First-principles data

AlPd8 (I4/mmm), (001)-oriented surface, t_film = 7.7 Å by HSE06 => density of electronic states g(E) within roughly 0.2 eV on either side of the Fermi level 0.704 states/eV per atom
AlVAc2O6 (Fm-3m) by r²SCAN+rVV10 => maximum local spin moment 1.619 μ_B
BiGaPt2Hf2 (I-42d) by HSE06 => electron band mass 0.62 m₀
VW4Si3 (I4/mcm) by rev-vdW-DF2 => density of electronic states g(E) within roughly 0.4 eV on either side of the Fermi level 0.535 states/eV per atom